InAl₂As₃ (space group P3m1, no. 156) | r²SCAN | heat of formation -0.53 eV/atom
ordered SnS₀.₂₅Se₀.₅Te₀.₂₅ (space group Cmmm, no. 65) | SevenNet-0 (machine-learned potential) | heat of formation -0.40 eV/atom